* α-gallium(III) oxide (No. 167), point defect F_O, q = +1, w/o free-carrier scattering, directional avg.: PBEsol (partly with r2SCAN force constants) + T-matrix and Boltzmann transport (remark: the same calculation in r2SCAN missed its lab check on dopants that give free carriers; the defect's scattering is probably a little low) phononic thermal conductivity at 300 K with 1 × 10¹⁷ defects per cubic centimeter 15.3 W m-1 K-1, lattice component of the thermal conductivity at 300 K with 1 × 10¹⁸ defects per cm³ 15.2 W m-1 K-1, phonon thermal conductivity at 300 K and a defect density of 1 × 10¹⁹ cm⁻³ 15.2 W m-1 K-1, lattice contribution to the thermal conductivity at 300 K with 1 × 10²⁰ defects per cm³ 14.8 W m-1 K-1, κph (T = 300 K, n_def = 1 × 10²¹ cm⁻³) 12.1 W m-1 K-1
* 4H-silicon carbide (No. 186), point defect Zr_C, 4H phase, Zr displaced from the quasi-cubic C site on relaxation, +2 charge state, without phonon-electron scattering, isotropic average: PBEsol (partly with r2SCAN force constants) + T-matrix and Boltzmann transport (remark: the same calculation in r2SCAN missed its lab check on dopants that give free carriers; the defect's scattering is probably a little low; from a small supercell, whose images affect the defect strongly) phononic thermal conductivity at 300 K with 1 × 10¹⁷ defects per cubic centimeter 421 W m-1 K-1, lattice component of the thermal conductivity at 300 K with 1 × 10¹⁸ defects per cm³ 392 W m-1 K-1, phonon thermal conductivity at 300 K and a defect density of 1 × 10¹⁹ cm⁻³ 266 W m-1 K-1, lattice contribution to the thermal conductivity at 300 K with 1 × 10²⁰ defects per cm³ 109 W m-1 K-1
* cubic diamond (carbon), point defect Cl_C, charge state +1, free-carrier scattering neglected: r2SCAN + T-matrix and Boltzmann transport (remark: this method missed its lab check on dopants that give free carriers) phononic thermal conductivity at 300 K with 1 × 10¹⁷ defects per cubic centimeter 2310 W m-1 K-1, lattice component of the thermal conductivity at 300 K with 1 × 10¹⁸ defects per cm³ 2100 W m-1 K-1, phonon thermal conductivity at 300 K and a defect density of 1 × 10¹⁹ cm⁻³ 1310 W m-1 K-1, lattice contribution to the thermal conductivity at 300 K with 1 × 10²⁰ defects per cm³ 481 W m-1 K-1
* 2H-aluminum nitride, point defect Mg_Al, q = -1, w/o free-carrier scattering, directional avg.: PBEsol (partly with r2SCAN force constants) + T-matrix and Boltzmann transport (remark: the same calculation in r2SCAN missed its lab check on dopants that give free carriers; the defect's scattering is probably a little low) phononic thermal conductivity at 300 K with 1 × 10¹⁷ defects per cubic centimeter 313 W m-1 K-1, lattice component of the thermal conductivity at 300 K with 1 × 10¹⁸ defects per cm³ 312 W m-1 K-1, phonon thermal conductivity at 300 K and a defect density of 1 × 10¹⁹ cm⁻³ 304 W m-1 K-1, lattice contribution to the thermal conductivity at 300 K with 1 × 10²⁰ defects per cm³ 251 W m-1 K-1, κph (T = 300 K, n_def = 1 × 10²¹ cm⁻³) 133 W m-1 K-1
* indium gallium zinc oxide (No. 160), point defect Ge_Zn, ordered cell, q = +2, no phonon-electron scattering, n_def = 1e20 cm⁻³, isotropic average: r2SCAN + T-matrix and Boltzmann transport (remark: this method missed its lab check on dopants that give free carriers; the defect's scattering is probably a little low; the real, disordered material conducts heat much less well) LTC at 300 K with a 20 nm boundary MFP 5.05 W m-1 K-1, LTC at 300 K with a 100 nm boundary MFP 8.60 W m-1 K-1, LTC at 300 K with a 1000 nm boundary MFP 14.4 W m-1 K-1
* diamond cubic silicon, point defect Tl_Si, q = -1, defect density 1×10²⁰ cm⁻³, without phonon-carrier scattering: HSE06 (partly with r2SCAN force constants) + T-matrix and Boltzmann transport (remark: the same calculation in r2SCAN missed its lab check on dopants that give free carriers) LTC at 300 K with a 20 nm boundary MFP 13.6 W m-1 K-1, LTC at 300 K with a 100 nm boundary MFP 26.4 W m-1 K-1, LTC at 300 K with a 1000 nm boundary MFP 38.5 W m-1 K-1